{"formula": "Ca₂MnI₆", "sg": "R3̄, no. 148", "case": "nanosheet, 1-layer", "xc": "optB88-vdW", "electron affinity (EA) [eV]": 4.22}
{"formula": "Pt₃Se₄Te₂", "case": "neutral Se monovacancy (V_Se) (site 1 of 4) in a sheet, relative to the pure elements, supercell of 27 atoms", "xc": "HSE06", "remark": "doubtful: it includes the strain energy of another functional's geometry", "energy of formation [eV]": 2.13}
{"formula": "RhAl₃S₆", "sg": "R3̄, no. 148", "xc": "r2SCAN+D3(BJ)-ATM", "theoretical band gap E_g [eV]": 1.28}
{"formula": "Ir₃Rh", "sg": "I4/mmm, no. 139", "xc": "r2SCAN+rVV10", "mean atomic volume [Å³/atom]": 13.9}
{"formula": "double perovskite Ba₂ScSbO₆", "case": "Sn-for-Sb substitution (Sn_Sb), 1 of 4 replaced", "xc": "r2SCAN", "lattice parameter a [Å]": 8.247, "average nearest-neighbor distance at the 6-coordinate dopant site [Å]": 2.064, "ΔV/V (per-atom volumes) [%]": 0.964}
{"formula": "Ti5O", "sg": "C2/c", "xc": "MACE-MPA-0 (machine-learned potential)", "Voigt–Reuss–Hill shear modulus [GPa]": 42.97, "modulus of elasticity (Hill average) [GPa]": 116.1, "ν_H": 0.351, "v_L (polycrystal) [km s⁻¹]": 6.262, "speed of sound (shear waves, polycrystal) [km s⁻¹]": 3.003, "θ_D from elastic constants [K]": 409.2}
{"formula": "In5P3As2", "sg": "R-3m", "case": "(11-20) surface, 7.8 Å film", "xc": "BEEF-vdW", "remark": "doubtful: it includes the strain energy of another functional's geometry", "E_surf [J m-2]": 0.52}
{"formula": "rhombohedral Bi", "sg": "R-3m", "case": "Al substituting for Bi, 1 in 32", "xc": "HSE06", "remark": "doubtful: it includes the strain energy of another functional's geometry", "substitution energy [eV]": 0.90}
{"formula": "BaRu₂As₂", "case": "(101)-oriented slab, thickness ≈ 8 Å, indices referred to the ordered cell, P substituted for the outermost As", "xc": "r2SCAN", "DOS within ~0.2 eV of E_F [states/eV per atom]": 0.732}
{"formula": "TiMo₂TaSi₄", "sg": "Pmm2, no. 25", "case": "neutral Mo-on-Ti antisite (Mo_Ti), 32-atom host supercell", "xc": "r2SCAN", "DOS within ~0.4 eV of E_F [states/eV per atom]": 0.474}
{"formula": "Ag₈As", "sg": "I4/mmm, no. 139", "xc": "MACE-MPA-0 (machine-learned potential)", "remark": "without LO-TO splitting", "highest phonon wavenumber at q = 0 (without LO–TO splitting) [cm⁻¹]": 129}
{"formula": "HfSn2S2Se4", "sg": "C2/m", "xc": "HSE06+D3", "lattice parameter a [Å]": 19.51, "length of lattice vector b [Å]": 3.728, "c-axis length [Å]": 6.326, "density [g/cm³]": 5.745, "⟨d_NN⟩ [Å]": 2.621, "conventional unit-cell parameter β [deg]": 90.45}